Computed values

diffusion of the Si vacancy along the metastable form of the coincidence interface of C54 TiSi2(001) with N-terminated wurtzite AlN(000-1) (matched at 4:9 surface cells, rotated by 0.1°, AlN strained by 2.5% and 1.9%, with a the shortest axis and c the longest) was studied in RPBE (remark: the same calculation in r2SCAN missed its lab check; an idealized interface; the clean interface may be only metastable), where its segregation energy from the same defect in bulk TiSi2 (negative if bound) equals -2.28 eV.